Computed values

1. amorphous InGaZnO4, O atom (bonded to 1 In, 1 Ga and 2 Zn; 2.80 Å from the defect) at an O vacancy holding two H (charge +2; as one H on metal and a hydroxyl; the missing O was bonded to 3 In and 1 Zn; nearest metals In at 2.0 Å, In at 2.3 Å, In at 2.4 Å, Zn at 2.4 Å and Zn at 3.0 Å): HSE06 on r2SCAN geometries (remark: such values missed their lab check; a learned potential made the glass) ¹⁷O NMR quadrupolar coupling parameter C_Q 3.33 MHz